DFT results

LAK on r²SCAN geometries run on Ga2O3 in the amorphous state, Ga atom (bonded to 4 O; 3.40 Å from the defect) at interstitial H (charge +1; as a hydroxyl; nearest metals Ga at 2.5 Å, Ga at 2.6 Å, Ga at 2.9 Å, Ga at 3.0 Å and Ga at 3.3 Å) (remark: such values missed their lab check; a learned potential made the glass) finished: NQCC C_Q for Ga-71 = 18.6 MHz
HSE06 on r²SCAN geometries run on underdense amorphous InGaZnO4 of density 5.53 g/cm³, Ga atom (bonded to 4 O; 3.93 Å from the defect) at interstitial H (charge -1; as H on metal; nearest metals Zn at 1.7 Å, Zn at 1.7 Å, Ga at 3.3 Å, Zn at 3.5 Å and In at 3.7 Å) (remark: such values missed their lab check; a learned potential made the glass; usually not the lowest form at this charge) finished: NQCC C_Q for Ga-71 = 20.2 MHz
LAK on r²SCAN geometries run on amorphous Ga-Zn oxide (Ga:Zn = 5:1), Ga atom (bonded to 4 O; 3.57 Å from the defect) at interstitial H (charge -1; as H on metal; nearest metals Ga at 1.6 Å, Ga at 2.1 Å, Ga at 3.0 Å, Ga at 3.1 Å and Zn at 3.3 Å) (remark: such values missed their lab check; a learned potential made the glass; usually not the lowest form at this charge; includes a lasting rearrangement of the glass) finished: NQCC C_Q for Ga-71 = 15.2 MHz
r²SCAN run on amorphous ternary oxide containing indium and gallium in a mole ratio of 3 to 1, Ga atom (bonded to 4 O; 3.30 Å from the defect) at interstitial H (charge -1; as a hydroxyl; nearest metals In at 2.7 Å, In at 2.7 Å, In at 2.7 Å, Ga at 2.8 Å and In at 3.2 Å) (remark: such values missed their lab check; a learned potential made the glass; metals trap two of the electrons, and in HSE06 such forms are almost never as stable as charge +1; includes a lasting rearrangement of the glass) finished: NQCC C_Q for Ga-71 = 15.6 MHz, EFG asymmetry parameter η = 0.77
HSE06 on r²SCAN geometries run on amorphous In-Ga-Zn oxide (In:Ga:Zn = 1:1:2), Ga atom (bonded to 4 O; 3.69 Å from the defect) at interstitial H (charge +1; as a hydroxyl; nearest metals Zn at 2.3 Å, Zn at 2.6 Å, Zn at 2.6 Å, In at 2.7 Å and In at 2.8 Å) (remark: such values missed their lab check; a learned potential made the glass) finished: NQCC C_Q for Ga-71 = 13.7 MHz
LAK on r²SCAN geometries run on amorphous In-Ga-Zn oxide (In:Ga:Zn = 2:2:1), Ga atom (bonded to 4 O; 3.30 Å from the defect) at interstitial H (charge -1; as a hydroxyl; nearest metals In at 2.6 Å, In at 2.6 Å, In at 2.8 Å, Zn at 3.1 Å and In at 3.2 Å) (remark: such values missed their lab check; a learned potential made the glass; metals trap two of the electrons, and in HSE06 such forms are almost never as stable as charge +1; includes a lasting rearrangement of the glass) finished: NQCC C_Q for Ga-71 = -18.2 MHz
HSE06 on r²SCAN geometries run on a-InGaZnO (In:Ga:Zn = 2:1:1), Ga atom (bonded to 4 O; 2.35 Å from the defect) at interstitial H (charge +1; as a hydroxyl; nearest metals Zn at 2.2 Å, Ga at 2.4 Å, Zn at 2.4 Å, In at 2.6 Å and In at 2.8 Å) (remark: such values missed their lab check; a learned potential made the glass) finished: NQCC C_Q for Ga-71 = 17.4 MHz
r²SCAN run on a-InGaZnO (In:Ga:Zn = 1:2:1), Ga atom (bonded to 4 O; 3.87 Å from the defect) at an O vacancy (charge +2; the missing O was bonded to 3 Ga; nearest metals Ga at 2.5 Å, Ga at 2.7 Å, Ga at 3.3 Å, Zn at 3.3 Å and Zn at 3.4 Å) (remark: such values missed their lab check; a learned potential made the glass; includes a lasting rearrangement of the glass) finished: NQCC C_Q for Ga-71 = 13.2 MHz, EFG asymmetry parameter η = 0.54
HSE06 on r²SCAN geometries run on a-InGaZnO (In:Ga:Zn = 2:3:1), Ga atom (bonded to 4 O at 1.82 to 1.90 Å) (the lower in coupling of 2 such), quenched sample no. 1, free of defects (remark: such values missed their lab check; a learned potential made the glass) finished: NQCC C_Q for Ga-71 = 11.8 MHz
r²SCAN with semicore states run on amorphous ternary oxide containing indium and gallium in a mole ratio of 2 to 1, Ga atom (bonded to 5 O at 1.86 to 2.04 Å), quenched sample no. 2, free of defects (remark: such values missed their lab check; a learned potential made the glass) finished: NQCC C_Q for Ga-71 = 9.3 MHz
LAK on r²SCAN geometries run on amorphous ternary oxide containing gallium and zinc in a mole ratio of 2 to 1, Ga atom (bonded to 4 O; 3.78 Å from the defect) at an O vacancy holding two H (charge 0; as two H on metals; the missing O was bonded to 3 Ga; nearest metals Ga at 1.9 Å, Ga at 2.0 Å, Ga at 2.4 Å, Ga at 3.3 Å and Ga at 3.4 Å) (remark: such values missed their lab check; a learned potential made the glass) finished: NQCC C_Q for Ga-71 = 28.5 MHz
HSE06 on r²SCAN geometries run on a-InGaZnO (In:Ga:Zn = 1:3:2), Ga atom (bonded to 4 O at 1.84 to 1.87 Å), quenched sample no. 1, free of defects (remark: such values missed their lab check; a learned potential made the glass; the sign means little, as η is near 1) finished: NQCC C_Q for Ga-71 = 17.7 MHz
LAK on r²SCAN geometries run on a-InGaZnO (In:Ga:Zn = 4:2:3), Ga atom (bonded to 4 O; 2.39 Å from the defect) at interstitial H (charge -1; as a hydroxyl; nearest metals Ga at 2.4 Å, Zn at 2.6 Å, Zn at 2.8 Å, In at 2.9 Å and Ga at 3.0 Å) (remark: such values missed their lab check; a learned potential made the glass; metals trap two of the electrons, and in HSE06 such forms are almost never as stable as charge +1) finished: NQCC C_Q for Ga-71 = 15.5 MHz
HSE06 on r²SCAN geometries run on amorphous In-Ga-Zn oxide (In:Ga:Zn = 1:4:1), Ga atom (bonded to 4 O; 3.51 Å from the defect) at interstitial H (charge +1; as a hydroxyl; nearest metals Ga at 2.5 Å, Zn at 2.5 Å, In at 3.0 Å, Ga at 3.4 Å and In at 3.4 Å) (remark: such values missed their lab check; a learned potential made the glass) finished: NQCC C_Q for Ga-71 = 16.7 MHz
HSE06 on r²SCAN geometries run on amorphous ternary oxide containing indium and gallium in a mole ratio of 1 to 5, Ga atom (bonded to 5 O at 1.89 to 2.10 Å), quenched sample no. 1, free of defects (remark: such values missed their lab check; a learned potential made the glass) finished: NQCC C_Q for Ga-71 = 11.4 MHz
LAK on r²SCAN geometries run on a-InGaZnO (In:Ga:Zn = 1:3:6), Ga atom (bonded to 4 O at 1.80 to 1.87 Å) (the 3rd highest in coupling of 4 such), quenched sample no. 3, free of defects (remark: such values missed their lab check; a learned potential made the glass; the sign means little, as η is near 1) finished: NQCC C_Q for Ga-71 = 12.5 MHz